Computed values

compound & symmetry & case & method & remark & E$_{f}$ [eV atom⁻¹] & measured \\
\hline
Ga3PAs2 & P63mc & - & PBEsol & - & -0.33 & - \\
KRb2Bi & F-43m & - & r2SCAN+D3(BJ) & doubtful: it includes the strain energy of another functional's geometry & -0.51 & - \\
1T-hafnium(IV) selenide & P-3m1 & - & rev-vdW-DF2 & doubtful: it includes the strain energy of another functional's geometry & -1.42 & - \\
cobalt distannide & I4/mcm & - & r2SCAN & - & 0.11 & - \\
GeBiSbTe4 & R3m & free-standing 2D crystal, thickness 1 layer & r2SCAN & doubtful: it includes the strain energy of another functional's geometry & -0.12 & - \\
GaNaSiGeO$_{6}$ & C2 & - & PBEsol & - & -2.20 & - \\
In$_{2}$AsSb & P3m1 & - & PET-OMAD-S (machine-learned potential) & - & -0.11 & - \\
Sn$_{2}$Ge$_{2}$S$_{7}$Se & P3m1 & - & r2SCAN+D3(BJ) & doubtful: it includes the strain energy of another functional's geometry & -0.42 & - \\
Nb2WV3C3 & R3 & - & PET-OMat-S (machine-learned potential) & - & -0.42 & - \\
CrAsSe$_{4}$ & P2/m & - & LDA & doubtful: it includes the strain energy of another functional's geometry & -0.24 & - \\
Cs$_{2}$FI & P4/mbm & - & SCAN & doubtful: it includes the strain energy of another functional's geometry & -2.30 & - \\
niobium monoarsenide & I4$_{1}$md & - & PBEsol & - & -0.74 & - \\
Pt$_{3}$Te$_{4}$S$_{2}$ & R3 & - & PBEsol & - & -0.37 & - \\
HfSTe & P3m1 & - & PET-OMAD-S (machine-learned potential) & doubtful: it includes the strain energy of another functional's geometry & -1.21 & - \\
Ga$_{2}$CdZn$_{2}$GeO$_{8}$ & Cm & - & SevenNet-0 (machine-learned potential) & - & -1.53 & - \\
rock-salt TiN & Fm-3m & - & PBEsol & doubtful: it includes the strain energy of another functional's geometry & -1.96 & formation enthalpy -337.9 kJ/mol (fcc metal lattice, 298 K) \\